aqueous equilibrium [Ga(H2O)6]³⁺ + C6H5O7³⁻ ⇌ [Ga(C6H5O7)(H2O)3] + 3 H2O, ligand, in any protonation state: citrate
functional: ωB97M-V/SMD//B3LYP-D4 with 12 explicit outer waters
remark: this method missed its lab check; the method's mean absolute error on like measurements is 1.8 log units
log10 K_assoc at T = 25 °C: 14.6
standard Gibbs free energy of reaction at 25 °C: -83.2 kJ mol⁻¹

substitution of Cl⁻ for H2O in [FeCl(H2O)5]⁺ to form [FeCl2(H2O)4] in aqueous solution
functional: LC-ωPBE-D3(BJ)/SMD//B3LYP-D4 with no outer waters
remark: the same calculation in ωB97M-V/SMD missed its lab check; the method's mean absolute error on like measurements is 8.8 log units
log10 K_assoc at T = 25 °C: 5.7